Mo3B2 [P4/mbm, no. 127]
functional: optB88-vdW//rev-vdW-DF2
remark: not checked against measurements
ΔfH at T = 298 K within the harmonic approximation: -0.355 eV per atom

Ru2P [Pnma]
functional: RPBE//rev-vdW-DF2
remark: not checked against measurements; has imaginary modes
harmonic formation enthalpy at 298 K relative to solid Ru and black P: -0.399 eV per atom